{"formula": "Ca4Ga8Sn3Ge", "sg": "I4/mmm", "xc": "OFR2", "remark": "doubtful: it includes the strain energy of another functional's geometry", "energy of mixing from CaGa2Sn and CaGa2Ge in the P4/mmm structure [meV/atom]": 0.919}